First-principles data

Rb2KTlCl4 (R-3m) / r2SCAN+rVV10 / net spin moment: 0.00 μB per atom
RaPdO2 (Cmcm, no. 63) / r2SCAN+rVV10 / volumetric mass density: 8.28 g/cm3 / ΔE vs. competing phases: -14 meV per atom / cohesive energy (E_coh): 4.71 eV atom⁻¹
BePdS2 (P-4m2, no. 115) / r2SCAN meta-GGA / off-diagonal share of the lattice thermal conductivity at 300 K from r2SCAN Boltzmann transport: 0.0 % / lattice thermal conductivity anisotropy ratio κ_max/κ_min at 300 K (BTE, r2SCAN): 5.42 / lattice contribution to the thermal conductivity along the least conducting axis at 300 K, calculated by solving the BTE with the r²SCAN functional: 7.76 W/mK / mean ratio of phonon line width to phonon frequency at 300 K (DFT-BTE, r2SCAN): 0.3 % / LTC in the direction of easiest heat flow at 300 K from the phonon Boltzmann equation at the r2SCAN level: 42.03 W/mK / Λ50 at 300 K (phonon BTE, r2SCAN): 87.6 nm
TaIrSn (F-43m, no. 216) / r2SCAN with spin-orbit coupling / r2SCAN spin splitting at the conduction band minimum: 0.000 meV / spin splitting at the top of the valence band with the r2SCAN meta-GGA: 58 meV / r2SCAN Rashba coefficient αR at the CBM: 0.00 eV Å / αR (VBM, r2SCAN): 0.40 eV Å / valley splitting at the valence band maximum (r2SCAN): 0.000 meV
KSr3Mg4Rh2 (Pm, no. 6) / r2SCAN meta-GGA / formation energy: -0.21 eV atom⁻¹
LiTiAl6 (Fm-3m, no. 225) / r2SCAN meta-GGA / formation energy: -0.24 eV atom⁻¹
CsBF4 (P4/n) / r2SCAN meta-GGA (remark: without LO-TO splitting) / highest optical phonon frequency at Γ: 1077 1/cm
cubic NiAs2 / r2SCAN meta-GGA / formation energy: -0.26 eV atom⁻¹